Simulation summary

Task: estimate the PBE0-D3(BJ)//ωB97X-D3(BJ) result for gaseous IrI(CO)2 (name: dicarbonyliodoiridium) (remark: not checked against measurements).
Answer: vertical ionisation energy (VIE) 9.17 eV, adiabatic ionization energy 8.92 eV and EA (adiabatic) 2.25 eV

Task: estimate the r2SCAN-D4//ωB97X-D3(BJ) result for gaseous As(OEt) (name: ethoxoarsenic) (remark: not checked against measurements).
Answer: vertical ionisation energy (VIE) 8.17 eV, adiabatic ionization energy 7.87 eV, vertical electron affinity 0.72 eV, EA (adiabatic) 0.85 eV and anion VDE 0.93 eV

Q: What does B2GP-PLYP-D3(BJ)//ωB97X-D3(BJ) give for gaseous CrCp2 (name: bis(cyclopentadienyl)chromium)?
A: The vertical ionisation energy (VIE) is 5.41 eV.

Q: What does PBE0-D3(BJ)//ωB97X-D3(BJ) give for gaseous SiHCl2 (name: dichlorosilyl radical) (remark: not checked against measurements)?
A: The vertical ionisation energy (VIE) is 9.00 eV, the vertical electron affinity is 1.36 eV and the anion VDE is 2.93 eV.